Calculated properties

Task: estimate the rev-vdW-DF2 result for Ge2InSbTe5 (P3m1) (+1% [11-20] uniaxial strain, lateral dimensions fixed).
Answer: density of states within about 0.2 eV of the Fermi energy 0.332 states/eV per atom, E(ε) − E(0) 0.497 meV atom⁻¹ and tension-positive uniaxial stress 0.600 GPa